Computed values

r²SCAN+D3(BJ)-ATM+SOC predicts that trigonal AgAuCu3In (P-3m1) (P-3m1 chemical order, 0% hetero-pairs) has an atomic volume of 14.8 A^3/atom.
HSE06 predicts that rhombohedral Cu5Ir (R32) has a calculated bandgap energy of 0.00 eV.